Calculated properties

GaCoZr [P$\bar{6}$2m] by DFT-r2SCAN → pressure shift rate of the highest-frequency vibrational mode 3.1 cm-1/GPa, Grüneisen parameter γ$_{i}$ of the highest-wavenumber mode 1.85, minimum Grüneisen coefficient of vibrational modes with wavenumbers of at least 50 cm-1 1.2, K 143 GPa
Ga$_{2}$Sr$_{3}$P$_{4}$ [C2/c] by DFT-r2SCAN → mean on-site force constant Φ$_{ii}$ of Sr 72 N/m, mean on-site force constant Φ$_{ii}$ of Ga 132 N/m, mean on-site force constant Φ$_{ii}$ of P 121 N/m
MnBaP$_{2}$O$_{7}$ [P2$_{1}$/c] by DFT-HSE06 → electronic dielectric constant 2.68, optical refractive index 1.64, refractive index anisotropy (Δn) 0.022, sub-bandgap reflectance 0.058, α$_{el}$ 13.3 Å³ per formula unit
barium calcium tungstate [C2/m], conduction electrons by HSE06 with spin–orbit coupling → largest ratio of power factor to scattering time at room temperature 15 ×10¹⁰ W/(m K² s), largest ratio of power factor to scattering time at 600 K 42 ×10¹⁰ W/(m K² s), largest ratio of power factor to scattering time at 900 K 62 ×10¹⁰ W/(m K² s)
Cu$_{2}$Y$_{2}$O$_{2}$TeSe [P4mm], conduction electrons by HSE06 with spin–orbit coupling → (S²σ/τ)_max at room temperature subject to abs(S) ≥ 100 μV/K 2.4 ×10¹⁰ W/(m K² s), (S²σ/τ)_max at T = 600 K subject to abs(S) ≥ 100 μV/K 24 ×10¹⁰ W/(m K² s)
AgCd2AlSe4 [I-42m], holes by HSE06 with spin–orbit coupling → absolute Seebeck coefficient S(T = 900 K) at doping level N = 1e+18 cm⁻³ 756 μV/K, absolute Seebeck coefficient S(T = 900 K) at doping level N = 1e+19 cm⁻³ 558 μV/K, absolute Seebeck coefficient S(T = 900 K) at doping level N = 1e+20 cm⁻³ 362 μV/K, absolute Seebeck coefficient S(T = 900 K) at doping level N = 1e+21 cm⁻³ 180 μV/K
Sn$_{2}$TlCl$_{5}$ [I4/mcm] by r2SCAN+rVV10 → average phonon frequency of the Tl atoms 38 1/cm, average phonon frequency of the Sn atoms 80 1/cm, average phonon frequency of the Cl atoms 137 1/cm
HgSrO$_{2}$ [R$\bar{3}$m] by DFT-r2SCAN → Fröhlich α (electrons) 2.03, polaron binding energy for electrons 91 meV, electron polaron mass 0.90 m_e, hole Fröhlich coupling constant 3.28, polaron binding energy for holes 149 meV, effective mass of the hole polaron 3.8 m_e
MgCa$_{3}$O$_{4}$ [Cmmm] by DFT-r2SCAN → root-mean-square displacement of calcium atoms along a at 298 K 0.068 angstrom, Ca rms displacement from equilibrium along b, ⟨u_b²⟩^(1/2), at 298 K 0.068 angstrom, rms displacement of Ca along c at 298 K 0.067 angstrom, root-mean-square displacement of magnesium atoms along a at 298 K 0.088 angstrom, Mg rms displacement from equilibrium along b, ⟨u_b²⟩^(1/2), at 298 K 0.088 angstrom, rms displacement of Mg along c at 298 K 0.100 angstrom
hexagonal niobium disilicide by DFT-r2SCAN → ħω_p,a 3.1 eV, plasma energy along the c axis 4.0 eV [experiment: plasma energy 2 eV (in the basal plane, optical), plasma energy 2.3 eV (along c, optical)]
ZnRhZr$_{4}$ [P4/mmm] by DFT-r2SCAN → high-frequency edge of the phonon DOS 232 1/cm, mean vibrational frequency 140 1/cm, Debye characteristic temperature from the first moment of the phonon spectrum 268 K, maximum phonon gap width Δω$_{max}$ 0 1/cm, zero-point energy 26.0 meV atom⁻¹, mass-specific isochoric heat capacity at 298 K 0.269 kJ/(kg K)
Ba2SrBN3 [P4/mmm] by DFT-r2SCAN → energy above hull (E$_{hull}$) 11 meV atom⁻¹, energy of cohesion 4.81 eV/atom, mass per unit volume 4.97 g/cm³
Zn$_{7}$P$_{10}$ [Fdd2], p-type transport by r2SCAN with spin–orbit coupling → absolute Seebeck coefficient S(T = 300 K) at doping level N = 1e+18 cm⁻³ 565 μV/K, absolute Seebeck coefficient S(T = 300 K) at doping level N = 1e+19 cm⁻³ 369 μV/K, absolute Seebeck coefficient S(T = 300 K) at doping level N = 1e+20 cm⁻³ 191 μV/K, absolute Seebeck coefficient S(T = 300 K) at doping level N = 1e+21 cm⁻³ 69 μV/K
URuGa [P-62m] by DFT-r2SCAN → high-frequency edge of the phonon DOS 257 1/cm, mean vibrational frequency 121 1/cm, Debye characteristic temperature from the first moment of the phonon spectrum 233 K, maximum phonon gap width Δω$_{max}$ 23 1/cm, zero-point energy 22.6 meV atom⁻¹, mass-specific isochoric heat capacity at 298 K 0.177 kJ/(kg K)
Pd3Te2 [Cmcm] by PBEsol with spin–orbit coupling → Δ$_{SC}$ 0.41 meV, superconducting gap spread 44 %, λ$_{L}$ 58 nm, coherence length ξ 150 nm, electronic heat capacity coefficient renormalised by electron-phonon coupling 11 mJ/(K² mol of formula units), density of states at the Fermi level for both spins 0.57 per eV per atom
Mn$_{2}$Cu$_{3}$Sr$_{4}$O$_{4}$S$_{4}$ [Ibam] by DFT-r2SCAN (remark: has imaginary modes) → minimum phonon frequency (negative if imaginary) -97 1/cm, high-frequency edge of the phonon DOS 527 1/cm
AgY$_{5}$S$_{8}$ [I$\bar{4}$] by DFT-r2SCAN → C16 -14.9 GPa
Ag$_{6}$SeF$_{12}$ [R$\bar{3}$] by DFT-r2SCAN (remark: has imaginary modes) → minimum phonon frequency (negative if imaginary) -132 1/cm
Nb$_{3}$TeI$_{7}$ [P3m1], conduction electrons by r2SCAN with spin–orbit coupling (remark: The undoped crystal's own electrons and holes change the coefficient by 10 μV/K or more up to 10¹⁸ per cm³ at 600 K and up to 10¹⁹ at 900 K, and the second set's often at heavier doping and lower temperature too. Those values hang on the gap, and on giving electrons and holes the same relaxation time. r2SCAN usually makes a gap too narrow. HSE06 gives these bands a gap of 1.08 eV) → absolute Seebeck coefficient S(T = 600 K) at doping level N = 1e+18 cm⁻³ -437 μV/K, absolute Seebeck coefficient S(T = 600 K) at doping level N = 1e+19 cm⁻³ -441 μV/K, absolute Seebeck coefficient S(T = 600 K) at doping level N = 1e+20 cm⁻³ -256 μV/K, absolute Seebeck coefficient S(T = 600 K) at doping level N = 1e+21 cm⁻³ -83 μV/K
calcite-type scandium borate, conduction electrons by r2SCAN with spin–orbit coupling → largest ratio of power factor to scattering time at room temperature 15 ×10¹⁰ W/(m K² s), largest ratio of power factor to scattering time at 600 K 36 ×10¹⁰ W/(m K² s), largest ratio of power factor to scattering time at 900 K 51 ×10¹⁰ W/(m K² s)
Zn$_{4}$MgO$_{5}$ [P3m1], p-type transport by r2SCAN with spin–orbit coupling → absolute Seebeck coefficient S(T = 600 K) at doping level N = 1e+18 cm⁻³ 684 μV/K, absolute Seebeck coefficient S(T = 600 K) at doping level N = 1e+19 cm⁻³ 486 μV/K, absolute Seebeck coefficient S(T = 600 K) at doping level N = 1e+20 cm⁻³ 293 μV/K, absolute Seebeck coefficient S(T = 600 K) at doping level N = 1e+21 cm⁻³ 135 μV/K
NiHfSi [Pnma] by r2SCAN with spin–orbit coupling (remark: The undoped crystal's own electrons and holes change the coefficient by 10 μV/K or more up to 10²⁰ per cm³ at 300 K, up to 10²¹ at 600 K and up to 10²¹ at 900 K, and the second set's often at heavier doping and lower temperature too. Those values, of which some even have their sign reversed, hang on the overlap, and on giving electrons and holes the same relaxation time. HSE06 gives these bands no gap) → intrinsic electrical conductivity divided by the relaxation time at room temperature 23 ×10¹⁸ per Ω m s, intrinsic electrical conductivity divided by the relaxation time at 600 K 30 ×10¹⁸ per Ω m s, intrinsic electrical conductivity divided by the relaxation time at 900 K 38 ×10¹⁸ per Ω m s
Cu$_{3}$TlSe$_{2}$ [C2/m] by HSE06 with spin–orbit coupling → undoped electrical conductivity over relaxation time along the third principal axis at room temperature 4.8e-06 ×10¹⁸ per Ω m s, undoped electrical conductivity over relaxation time along the third principal axis at 600 K 0.0076 ×10¹⁸ per Ω m s, undoped electrical conductivity over relaxation time along the third principal axis at 900 K 0.13 ×10¹⁸ per Ω m s
AlGeO3 [P-31m], electrons by HSE06 with spin–orbit coupling → largest ratio of power factor to scattering time at room temperature 2.7 ×10¹⁰ W/(m K² s), largest ratio of power factor to scattering time at 600 K 7.2 ×10¹⁰ W/(m K² s), largest ratio of power factor to scattering time at 900 K 13 ×10¹⁰ W/(m K² s)